DFT results

Crystal, Symmetry, Case, Theory, Remark, Result
Sn substituting for Co at the Σ11 (113)[1-10] symmetric tilt grain boundary in fluorite CoSi2, -, "substituting on the most open Co site, one solute atom per 0.94 nm²", DFT-r2SCAN, not checked against measurements, ΔE_seg from a substitutional site in bulk CoSi₂ (negative = attractive) -0.62 eV
interstitial H in amorphous In-Sb oxide (In:Sb = 5:1), -, "charge -1, as a hydroxyl whose O is bonded to Sb at 2.07 Å, In at 2.31 Å, with the next O 1.85 Å from H", DFT-r2SCAN, a learned potential made the glass; this method's wavenumbers just missed their lab check, harmonic O–H stretch wavenumber 3334 cm⁻¹; R_O-H 0.986 Å; Bader charge of the hydrogen atom 0.60 e
HfSiO₄, "I4₁/amd, #141", "complex formed by a silicon-on-hafnium antisite defect and a missing oxygen atom, charge -1, spin 1/2, about C1 symmetry, nucleus: Hf with 7 O at 2.06 to 2.32 Å, 3.92 Å from the atom with the most spin", PBEsol on HSE06 geometries, the isotropic part lacks core polarization, ¹⁷⁷Hf Fermi contact hyperfine interaction 2.67 MHz; axial part (A∥ − A_iso)/2 of the ¹⁷⁷Hf hyperfine tensor 1.00 MHz
bare wurtzite ZnO(10-10), -, "ordered monolayer of the thiol C7H8S (R-SH → RS* + H*, R = benzyl, H* on a surface anion), 2.39 molecules per nm², 2 per cell", optB88-vdW on rev-vdW-DF2 geometries, not checked against measurements, "ΔE_rxn per molecule (vs uncoated surface + gas, negative if favourable) -2.65 eV"
Mn_4 on ML 1T-PtSe₂, -, unreacted with the surface, rev-vdW-DF2, the same calculation in r2SCAN+rVV10 missed its lab check; rests on an intact structure that is metastable against reacting with the surface; its magnetic state differs between methods; the flat form isn't level, relative energy of the upright or heaped isomer with respect to the flat-lying isomer -0.28 eV
the reaction Cu(hfac)2* + H* → Cu(hfac)* + Hhfac* on Cu(111), -, "Hhfac: hexafluoroacetylacetone (enol), hfac: hexafluoroacetylacetonate", harmonic transition-state theory on rev-vdW-DF2, "this method missed its lab check on barriers; a lower path, on which other bonds change too, may exist; a lower minimum lies just before the saddle; only an estimate, as no saddle converged", "log10 of the forward rate constant in s⁻¹ at 200 °C, per site at unit coverages 2.0; log10 of the forward rate constant in s⁻¹ at 300 °C, per site at unit coverages 4.0; log10 of the forward rate constant in s⁻¹ at 400 °C, per site at unit coverages 5.4"
fcc Ni, -, "complex formed by substitutional palladium and a lattice vacancy, in the lowest form on its migration path", RPBE, a rival form or path lies close; this method missed its lab check, lowest principal value of the force dipole tensor (positive when it dilates the crystal) -0.1 eV; middle principal value of the elastic dipole tensor Pij (positive = expands the crystal) 1.7 eV; largest eigenvalue of the defect force-dipole tensor (positive when the defect expands the lattice) 2.2 eV
(1̄11)-oriented monoclinic HfO₂ after surface hydroxylation (2.3 × 10¹⁴ terminal and 2.3 × 10¹⁴ bridging OH groups/cm²), -, "surface Hf atom (bonded to 6 O, and to N of the adsorbate; 1.5 Å below the adsorbate-free surface's top heavy atom; one of 2 alike) beside intact adsorbed Sn(NMe2)4, coverage 0.76 per nm²", PBEsol ΔSCF on r²SCAN+rVV10 geometries, "its lab check passed, but had no case like this; its calibration, in a metal, may not carry over; at best metastable, as a reacted form is lower; less sure for a transition metal in a compound", binding energy Eb of the hafnium 4f7/2 level with respect to the vacuum level of the surface without adsorbates (calibrated to one measured line) 20.93 eV